Simulation summary

| compound | system | theory | IAO net charge q(Si) of the central atom [e] | leaving-hydrogen IAO charge [e] |
|---|---|---|---|---|
| third transition state in the aqueous cleavage of the Si-H bond of Si(OSiH3)(SiH3)2-H (a cluster model of silicon's native oxide) by OH⁻ with N(CH3)4⁺ | 3 further explicit waters, etchant at 1 mol/L, its parts already together, associative path; at this point: H transfer | ωB97M-V/SMD//B3LYP-D4 | 1.06 | -0.46 |